At the r²SCAN level, hexagonal Hf₅Si₃ (hafnium silicide) [P6₃/mcm] shows a density of 11.08 g/cm³, an energy above competing phases of 37 meV/atom, a cohesive energy of 6.56 eV/atom and a states at Fermi level of 0.36 per eV per atom. Measurements on it find a density of 10.8 g/cm³ (D8_8 hexagonal, calculated from lattice constants).

According to PBEsol+DMFT at 600 K, tetragonal Ba₂Nb₅O₉ (barium niobium oxide) [P4/mmm] has a magnetic ions' share of the states at the poorer edge of the gap by DMFT, taken as 0 if there is no gap or a wide band sets it of 0.00 %.